First-principles data

[r²SCAN] SnYb2S4 (space group No. 65) (remark: the magnetic order is undecided): total magnetic moment per atom = 0.09 μ_B/atom
[r²SCAN+rVV10] CsMnCrTe2 (space group I-4m2): total magnetic moment per atom = 0.00 μ_B/atom
[r²SCAN+U] CoCuLiF6 (space group No. 102): total magnetic moment per atom = 0.00 μ_B/atom
[r²SCAN] PbRhZrLi (space group No. 216): total magnetic moment per atom = 0.00 μ_B/atom
[r²SCAN+U+rVV10] Fe3Rb4Cl12 (space group No. 166): total magnetic moment per atom = 0.00 μ_B/atom
[HSEsol] Ag3Mg8Al3S14 (space group C2/m): total magnetic moment per atom = 0.00 μ_B/atom
[r²SCAN+rVV10] BaAg2CdSb2 (space group R-3m): total magnetic moment per atom = 0.00 μ_B/atom
[r²SCAN+rVV10] PbRbCl3 (space group No. 65): total magnetic moment per atom = 0.00 μ_B/atom
[r²SCAN] ordered Ba2.5Sr0.5O5C (space group No. 4): total magnetic moment per atom = 0.00 μ_B/atom
[r²SCAN+U] Mn5Li4O11 (space group No. 2): total magnetic moment per atom = 0.05 μ_B/atom
[r²SCAN] PdScHo (space group No. 62) (remark: 4f moments left out): total magnetic moment per atom = 0.00 μ_B/atom
[PBE] CaPbSiO5 (space group C2/c): total magnetic moment per atom = 0.00 μ_B/atom
[optB86b-vdW] Bi4La5KTe2 (space group No. 164): total magnetic moment per atom = 0.00 μ_B/atom
[PBE] L12 Pt3Pb (space group Pm-3m): total magnetic moment per atom = 0.00 μ_B/atom
[r²SCAN] PdNiCo2 (space group No. 129): total magnetic moment per atom = 1.22 μ_B/atom
[r²SCAN] Mg13Ni4Sn (space group Immm): total magnetic moment per atom = 0.00 μ_B/atom
[r²SCAN] CoFeNaAs2 (space group No. 59): total magnetic moment per atom = 0.00 μ_B/atom
[r²SCAN+rVV10] Al3AsO6 (space group R3): total magnetic moment per atom = 0.00 μ_B/atom
[r²SCAN+U] Cr5MnO16 (space group No. 10): total magnetic moment per atom = 0.00 μ_B/atom
[r²SCAN+D4] Si2O3Cl2 (space group No. 148): total magnetic moment per atom = 0.00 μ_B/atom
[HSE06] LaAuO3 (space group P2/c): total magnetic moment per atom = 0.00 μ_B/atom
[r²SCAN] Na5OsO6 (space group C2/m): total magnetic moment per atom = 0.08 μ_B/atom
[r²SCAN0] LaNaFr2Cl6 (space group No. 164): total magnetic moment per atom = 0.00 μ_B/atom
[r²SCAN] Ga3Zr5Si (space group No. 193): total magnetic moment per atom = 0.00 μ_B/atom